Computed values

| crystal | space group | case | theory | remark | result |
|---|---|---|---|---|---|
| Nb2RhAu2 | Immm | - | PBEsol | - | DOS near EF (about ±0.2 eV) 0.689 states/eV per atom |
| Nb2 Ru5 Ti3 | P4/mmm | - | vdW-DF3-opt2 | - | DOS near EF (about ±0.2 eV) 0.711 states/eV per atom |
| N2 Ta1 W1 | Cmc21 | (110) face, t_film = 8.1 Å | r2SCAN | - | DOS near EF (about ±0.2 eV) 0.365 states/eV per atom |
| Pt1 Rh1 Sc1 Sn1 | I-4m2 | (100) face, t_film = 6.3 Å | mBEEF | - | DOS near EF (about ±0.2 eV) 0.614 states/eV per atom |
| Mo3 Nb1 W2 | Cmmm | (100) face, t_film = 9.0 Å | r2SCAN | - | DOS near EF (about ±0.2 eV) 0.678 states/eV per atom |
| YIrGe | Pnma | (010) surface, 8.5 Å film | PBEsol | - | DOS near EF (about ±0.2 eV) 0.544 states/eV per atom |
| Fe1 Ir2 Mg1 | Fm-3m | (110) face, t_film = 8.5 Å | LDA | - | DOS near EF (about ±0.2 eV) 0.975 states/eV per atom; spin polarisation near the Fermi level 13.54 %; maximum site-projected spin moment 2.844 μB |
| Pt2PdNi4 | R3m | (11-20) surface, 6.6 Å film | r2SCAN+rVV10 | - | DOS near EF (about ±0.2 eV) 0.717 states/eV per atom; spin polarisation near the Fermi level -51.89 %; maximum site-projected spin moment 1.249 μB |
| Bi1 Cu1 Yb1 | P63mc | (10-10) face, t_film = 11.9 Å | PBEsol | - | DOS near EF (about ±0.2 eV) 3.249 states/eV per atom |
| Al4 Ni1 Pt1 Ru2 | P4/mmm | (110) face, t_film = 4.3 Å | vdW-DF3-opt1 | doubtful | DOS near EF (about ±0.2 eV) 0.786 states/eV per atom |
| B2 Nb3 | P4/mbm | - | r2SCAN | - | DOS near EF (about ±0.2 eV) 0.250 states/eV per atom |
| Cu1 Ir1 Sr1 Zn1 | R3m | (11-20) face, t_film = 8.6 Å | HSE06 | - | DOS near EF (about ±0.2 eV) 0.341 states/eV per atom |